BaSr₃O₃ [#160] by HSE06 hybrid DFT → computed band gap Eg 0.79 eV
TiIn3C3 [P63/mmc], on the lattice of ScIn3C3 by PET-OMat-S (machine-learned potential) → GH 23.82 GPa, VRH-averaged elastic modulus E 65.55 GPa, second-order elastic constant C11 146.6 GPa, second-order elastic constant C12 123.4 GPa, second-order elastic constant C13 62.63 GPa, second-order elastic constant C33 83.10 GPa
Sr₂MgCd₃ [#8] by HSE06 hybrid DFT → computed band gap Eg 0.00 eV
PtSn4S8Se2 [P3m1] by r2SCAN+rVV10 → V/N 22.8 Å³ per atom